Simulation summary

Q: What does r²SCAN give for a slab cut parallel to the (010) plane of Sn2In3Mg (roughly 14 angstroms thick, using the ordered phase's crystallographic axes, outermost tin atoms replaced by germanium) (remark: doubtful)?
A: The electronic density of states near the Fermi level (within about 0.2 eV) is 0.425 states/eV per atom.

Q: What does EV93 give for a Sn3Ni3Au(010) slab [Cm] (8.0 Å thick film)?
A: The electronic density of states near the Fermi level (within about 0.2 eV) is 0.640 states/eV per atom.

Task: estimate the rMS-RPBEl result for a Pd3Se4(001) slab [C2/m] (11.1 Å thick film).
Answer: electronic density of states near the Fermi level (within about 0.2 eV) 0.544 states/eV per atom

Q: What does r²SCAN give for a Nb3SiN(110) slab [Cmcm] (6.3 Å thick film)?
A: The electronic density of states near the Fermi level (within about 0.2 eV) is 0.588 states/eV per atom.

Task: estimate the GGA-PBEsol result for a TiPSe(100) slab [Immm] (10.0 Å thick film).
Answer: electronic density of states near the Fermi level (within about 0.2 eV) 0.417 states/eV per atom

Q: What does GGA-PBEsol give for a slab cut parallel to the (100) plane of CoZr2Sc (≈9-Å-thick layer, indices in the ordered crystal's lattice basis)?
A: The electronic density of states near the Fermi level (within about 0.2 eV) is 1.392 states/eV per atom.

Q: What does GGA-PBEsol give for a (110) film of Mg8La (about 14 Å thick ({100} on the underlying cubic axes), with In for the outermost Mg)?
A: The electronic density of states near the Fermi level (within about 0.2 eV) is 0.600 states/eV per atom.

Q: What does LDA give for a γ-CuBe(110) slab (15.1 Å thick film)?
A: The electronic density of states near the Fermi level (within about 0.2 eV) is 0.295 states/eV per atom.